{"compound": "Hf3ZrO8", "space_group": "P1, #1", "system": "Al substituting for Hf (AlHf), 1a site (0, 0, 0), most favorable growth conditions for the defect", "method": "r2SCAN with HSE06 band edges", "remark": "further charges may be stable", "formation energy E_f of the defect with charge +1 for a Fermi level at the top of the valence band [eV]": 1.68, "formation energy E_f of the defect with charge 0 for a Fermi level at the top of the valence band [eV]": 2.81, "formation energy E_f of the defect with charge -1 for a Fermi level at the top of the valence band [eV]": 3.87}
{"compound": "(GaxCo1−x)2O3 (x = 0.9585)", "space_group": "C2/m, #12", "system": "randomly mixed alloy", "method": "HSE06", "theoretical Eg [eV]": 4.17}
{"compound": "Cd7ZnTe8", "space_group": "F-43m, #216", "system": "neutral Zn vacancy (VZn), zinc-rich environment", "method": "r2SCAN+rVV10", "E_f [eV]": 2.63}
{"compound": "Ta2V0.083Ni0.917O6", "space_group": "P42/mnm, #136", "system": "randomly mixed alloy", "method": "r2SCAN+U", "enthalpy of formation [eV/atom]": -2.81}
{"compound": "β-gallium oxide", "system": "Hf–S complex (HfGa–SO)", "method": "HSE06", "remark": "Hf_Ga–S_O(+5) may not be converged; the host may rearrange around Hf_Ga–S_O(+5)", "metastable (+4/+5) charge transition level above the VBM [eV]": 1.49, "metastable (+4/+5) charge transition level below the CBM [eV]": 2.69}
{"compound": "MgNi2Sn2", "space_group": "Pmmn, #59", "system": "(010) facet, outermost layer MgNi2Sn2, subsurface MgNi2Sn2", "method": "r2SCAN", "surface energy σ [J/m²]": 0.97}
{"compound": "YB3O6", "space_group": "Ibam", "system": "Mg on Y's site", "method": "r2SCAN with HSE06 band edges", "remark": "further charges may be stable", "(-1/0) charge transition level above the VBM [eV]": 1.37, "(-1/0) charge transition level below the CBM [eV]": 5.56}
{"compound": "wurtzite aluminum nitride", "system": "Si–Ti complex (SiAl–TiAl)", "method": "HSE06", "complex binding energy (> 0 is attractive) for (Si_Al–Ti_Al)^•• formed from Si_Al^• + Ti_Al^• [eV]": -0.55, "complex binding energy (> 0 is attractive) for (Si_Al–Ti_Al)^• formed from Si_Al^• + Ti_Al^× [eV]": 0.13, "complex binding energy (> 0 is attractive) for (Si_Al–Ti_Al)^× formed from Si_Al^• + Ti_Al′ [eV]": 0.71, "complex binding energy (> 0 is attractive) for (Si_Al–Ti_Al)′ formed from Si_Al^• + Ti_Al′ + e⁻ [eV]": 0.79}
{"compound": "Rh6Zn5Si", "space_group": "Immm, #71", "system": "(011) facet, outermost layer Rh, subsurface Zn", "method": "r2SCAN", "work function [eV]": 4.36}
{"compound": "CdCN2", "space_group": "R-3m", "method": "r2SCAN", "enthalpy of formation [eV/atom]": -0.02}
{"compound": "SrZn2P2", "space_group": "P-3m1, #164", "system": "(10-12) facet, outermost layer P, subsurface Zn, from the bulk band edges", "method": "HSE06", "E_vac − E_CBM [eV]": 3.05}
{"compound": "neptunium tetrabromide (NpBr4)", "space_group": "C2/m, #12", "method": "HSE06", "theoretical monolayer band gap [eV]": 2.25}
{"compound": "zirconium pyrophosphate (ZrP2O7)", "space_group": "Pnnm, #58", "system": "Cl substituting for O (ClO), 8h position, fractional coordinates 0.2, 0.93, 0.27", "method": "HSE06", "remark": "The perfect crystal gains by a distortion that a defect or a carrier set off in another calculation, so it is probably unstable at 0 K, and these numbers are for the undistorted form", "(-1/+1) charge transition level above the VBM [eV]": 4.11, "(-1/+1) charge transition level below the CBM [eV]": 1.96}
{"compound": "2H-MoSe2", "space_group": "P63/mmc", "system": "Re on Mo's site, in the growth that favours it most", "method": "r2SCAN+rVV10 with HSE06 band edges", "defect formation energy at mid-gap [eV]": 0.62}
{"compound": "zincospiroffite (Zn2Te3O8)", "system": "Sb substituting for Te (SbTe), at (0.14, 0.2, 0.05), Wyckoff 8f", "method": "HSE06", "(-1/+1) charge transition level above the VBM [eV]": 1.63, "(-1/+1) charge transition level below the CBM [eV]": 3.12}
{"compound": "Si", "space_group": "Fd-3m", "system": "S migration by the vacancy mechanism, diamond-cubic, on Si's site, paired with a vacancy of Si, charge 0", "method": "HSE06", "remark": "By r2SCAN's final energies the form with 2 unpaired electrons is 0.03 eV lower, but its own barrier failed a test; By HSE06's final energies the form with 2 unpaired electrons is 0.12 eV lower, but its own barrier failed a test", "migration barrier for 3D percolation [eV]": 2.03, "highest transition state energy for dopant hopping [eV]": 1.69}